Computed values

A neutral O vacancy (Vac(O)) in AgCu3V4O12 (space group Im-3) (supercell size: 40 atoms) was studied in DFT (PBEsol), where its density of states within about 0.4 eV of the Fermi energy equals 0.361 states/eV per atom, its spin polarisation in the vicinity of the Fermi level equals 22.29 %, its total magnetization of the cell equals 1.739 μ_B and its maximum atom-resolved spin moment equals 0.391 μ_B.
ZrTiNb2Mn8 (space group P3m1) was studied in AM05, where its density of states within about 0.4 eV of the Fermi energy equals 1.453 states/eV per atom.
Within hybrid DFT (HSE06), Al substituting for Si in Ba2Ga3Si (space group P-6m2) (1 in 4) is found to have a density of states within about 0.4 eV of the Fermi energy of 0.422 states/eV per atom.
Within r2SCAN+rVV10, Zr7CrN8 (space group R-3m) is found to have a density of states within about 0.4 eV of the Fermi energy of 0.310 states/eV per atom, a spin polarisation in the vicinity of the Fermi level of -5.96 % and a maximum atom-resolved spin moment of 2.372 μ_B.
Neutral Ti on the Co site (Ti(Co)) in TiCoSn (space group P63/mmc) (supercell size: 36 atoms) was studied in DFT (LDA), where its density of states within about 0.4 eV of the Fermi energy equals 0.927 states/eV per atom.
Within DFT (PBEsol), SrAg6Sn2 (space group P4/mmm) is found to have a density of states within about 0.4 eV of the Fermi energy of 0.300 states/eV per atom.
GeSi6C6Sn (space group Cm) was studied in BEEF-vdW, where its density of states within about 0.4 eV of the Fermi energy equals 0.076 states/eV per atom.
Within DFT (PBEsol), Pd at the Ir position (Pd(Ir)) in MgIrCuAl (space group F-43m) (1 of 8 replaced) (remark: doubtful) is found to have a density of states within about 0.4 eV of the Fermi energy of 0.371 states/eV per atom.
Within DFT (r2SCAN), WAl5 (space group C2/c) is found to have a density of states within about 0.4 eV of the Fermi energy of 0.250 states/eV per atom.
Within DFT (r2SCAN), TaCo3Al2 (space group P4/mmm) is found to have a density of states within about 0.4 eV of the Fermi energy of 0.499 states/eV per atom.
Within DFT (r2SCAN), Zr4VIrGa2 (space group I4/mmm) is found to have a density of states within about 0.4 eV of the Fermi energy of 0.755 states/eV per atom.
Within DFT (PBEsol), a neutral Nb vacancy (Vac(Nb)) (next to 4 Nb and 4 V) in Nb3V (space group Fm-3m) (supercell size: 32 atoms) is found to have a density of states within about 0.4 eV of the Fermi energy of 1.388 states/eV per atom.